r²SCAN ΔSCF on r²SCAN+rVV10 geometries gives an N atom (bonded to H, C and Si, and to Si of the surface) of intact adsorbed SiH2(NHtBu)2 on dried amorphous SiO2, with strained, exposed Si and 1.4 free OH per nm² (coverage 0.69 per nm²) (remark: not checked against measurements; one small patch, and a learned potential made the glass; the surface is metastable, as it has a lower form) a core-level N 1s binding-energy shift (relative to N bonded to H, C and Si in gaseous SiH2(NHtBu)2) of 2.40 eV, an initial-state part of the N 1s shift (relative to N bonded to H, C and Si in gaseous SiH2(NHtBu)2) of 3.42 eV and a final-state (screening) part of the N 1s shift (relative to N bonded to H, C and Si in gaseous SiH2(NHtBu)2) of -1.02 eV.